formula & symmetry & system & theory & result \\
\hline
CuI doped to 10^15 cm⁻³ with zinc and grown at 350 °C with the anion chemical potential a fraction 0.8 of the way from the anion-poor to the anion-rich limit & - & - & HSE (33% exact exchange) with PBEsol spin-orbit shift & acceptor level E_A 0.150 eV \\
YInO2 & R-3m & - & DFT (r2SCAN) & magnetic moment 0.0 μB/atom \\
TiN electrode on the HfO2/SiO2 bilayer (2.9 nm/0.4 nm) with 1 Pd plus 1 Ru at the contact plane and 1 Al plus 1 Y at the cap plane & - & - & our DFT code (LDA) & Vth 0.490 V; base-10 logarithm of the gate leakage current density -8.31 A/cm²; channel sheet carrier density 3.16 10¹²/cm²; effective work function 4.70 eV; ideal work of separation 7.40 J m-2 \\
Sc2O2Se & P-3m1 & - & hybrid DFT (HSE06) & theoretical VBM–CBM gap 2.1 eV \\
rhombohedral LaAlO3 & - & gap: HSE06, wavelength: 589, thickness: 500 & r²SCAN with independent particles and HSE06's gap, at 589 nm & refractive index at 589 nm (for photon energies below the direct gap) 2.05; Δn at 589 nm (for hν < direct E_g) 0.012 \\
SnSe doped to 10^18.9 cm⁻³ with lithium and grown at 450 °C with the anion chemical potential a fraction 1 of the way from the anion-poor to the anion-rich limit & - & - & VASP (PBEsol with hybrid band edges) & log10 of the free hole concentration p in cm⁻³ 19.04; log10 of the number of compensating elementary charges per cm³ 14.34; solid solubility as log10(atoms/cm³) 19.62; solute supersaturation Δμ -0.194 eV \\
Re2B & I4/mcm & (112) surface & DFT (PBE) & work function 4.7 eV \\
PbInCl7 & C2/m & - & r²SCAN+rVV10 & average volume per atom 27 Å³ per atom \\
BaPb3ZnF10 & I4mm & - & DFT (r2SCAN) & formation energy -2.9 eV per atom \\
ZrTi2Si & I-4 & - & DFT (r2SCAN) & formation energy -0.5 eV per atom \\
Rh3Au on Pd(111) & - & - & VASP (RPBE) & ε_d − E_F -1.36 eV; lowest swap energy with the first subsurface layer -0.40 eV; residual of OH from the linear scaling relationship (LSR) 0.03 eV; η(ORR) 1.45 V \\
CsGaF4 & Pmmn & - & DFT (PBEsol) & formation energy -2.8 eV per atom \\
LaRh6InGe3 & P-6m2 & - & DFT (r2SCAN) & theoretical VBM–CBM gap 0.0 eV \\
DyMgCo3Ni & R3m & - & DFT (r2SCAN) & average volume per atom 14 Å³ per atom \\
Zn2P2SeS5 & P-1 & (001) surface & r²SCAN+rVV10 & electron affinity (semilocal DFT) 3.64 eV; ionisation potential from a semi-local functional 6.10 eV \\
SiO2: α-quartz with 2 C, 1 O and 2 H added, structure 761c0d & - & - & our DFT code (PBEsol) & net change in energy since the start -7.21 eV \\